Task: estimate the HSE06 result for Cu on the Ge site (Cu_Ge) in ordered GeSe0.75S0.25 (#2) (ordered alloy, Wyckoff position 2i, coordination 1 S + 2 Se, d_avg = 2.53 Å, Δμ = 0 relative to the pure elements) (remark: not checked against measurements).
Answer: defect formation energy with E_F halfway between the VBM and CBM -0.15 eV

Task: estimate the PBEsol result for an individual Re atom on the (100) surface of Au (remark: the same calculation in r2SCAN+rVV10 missed its lab check on barriers; the adatom is metastable, as it's lower once it enters or rearranges the surface; it may sink or react before it hops).
Answer: E_d (hopping, easiest direction) 1.405 eV and energy barrier for the exchange mechanism with a surface atom 0.062 eV

Task: estimate the harmonic transition-state theory on rev-vdW-DF2 result for *Rh(CH2CHCH2)3 + *O → *Rh(CH2CHCH2)2 + *CH2CHCH2O on Rh(111) (remark: this method missed its lab check on barriers; a lower path, on which other bonds change too, may exist; the barrier may be far too high, as the path may not begin at the reactant's lowest pose; only an estimate, as no saddle converged).
Answer: log10 of the forward reaction rate per site in s⁻¹ at unit coverages and 200 °C 4.1, log10 of the forward reaction rate per site in s⁻¹ at unit coverages and 300 °C 5.7 and log10 of the forward reaction rate per site in s⁻¹ at unit coverages and 400 °C 6.8

Q: What does r2SCAN+rVV10 give for the band of the symmetric N-C stretch of CH3 bonded to N (one mode per cell) at the reacting site after the step O-H* + SiMe2(NMe2)2 → O-SiMe2(NMe2)* + HNMe2 on hydroxylated monoclinic HfO2(-111), with 2.3 terminal OH and 2.3 bridging OH per nm² (1.3 nm² cell) (remark: the product may have lower forms)?
A: The average interatomic distance in the bonds that stretch is 1.487 Å and the Cartesian IFC between the bonded atoms in the bond direction is 16.4 eV/Å².

Task: estimate the optB88-vdW on rev-vdW-DF2 geometries result for an ordered monolayer of the alkyne C10H18 (Si-H* + R-C≡CH → Si-CH=CHR*, R = octyl) on H–Si(110) (one H on each surface Si) (remark: not checked against measurements; a small difference, which magnifies errors).
Answer: ΔE per added molecule (3.19 → 4.79 molecules/nm², ΔE < 0 favorable) -2.8 eV

Task: estimate the r2SCAN+rVV10 on rescaled PBEsol geometries result for the step edge parallel to [-12-10] between (10-10) terraces of ruthenium (Ru) (#194) (single-layer height, without reconstruction) (remark: not checked against measurements; run without spin, though a magnetic state lies lower; not resolved from the numerical error).
Answer: step-step interaction coefficient A (energy per unit length A/w², terrace width w) 294 meV Å

Q: What does HSE06 give for La-doped ferroelectric HfO2 (Pca21, 6.25% cation substitution, 1.56% of O sites vacant for charge compensation) with dopants filling adjacent (001) cation planes one after another (fully relaxed Hf30La2O63 supercell) (remark: not checked against measurements)?
A: The ε_∞ (mean) is 4.40.

Q: What does HSE06 on r2SCAN geometries give for an O atom (neighbours Ga at 1.83 Å (which has 3 O), Ga at 1.89 Å (3 O), Ga at 2.01 Å (6 O); 2.16 Å from the defect) at an O vacancy with one H 2.9 Å away (charge 0; as H on metal; the missing O was bonded to 3 Ga; the metals nearest to the vacant site are Ga at 1.4 Å, Ga at 1.8 Å, Ga at 2.6 Å, Ga at 3.4 Å and Ga at 3.5 Å) in a-Ga2O3 (remark: a learned potential made the glass; this form is never the stable one in HSE06)?
A: The site-projected s spin magnetisation (PAW sphere) is 0.005 electrons and the p-electron spin moment of the atom within its PAW sphere is 0.065 electrons.